Calculated properties

CsCl-type potassium bromide, Cl atom occupying a Br lattice site, 1/16 substitution
functional: r2SCAN
length of lattice vector a: 3.963 Å
average bond length at the dopant site (8 nearest neighbors): 3.387 Å
per-atom volume change ΔV/V_0: -0.858 %

Hg4Te3Se (space group P-43m)
functional: PBE
mass per unit volume: 7.409 g/cm^3
average nearest-neighbor distance: 2.800 Å
length of lattice vector a: 6.568 Å
average bond length from Se to its 4 closest atoms: 2.754 Å
average bond length from Te to its 4 closest atoms: 2.875 Å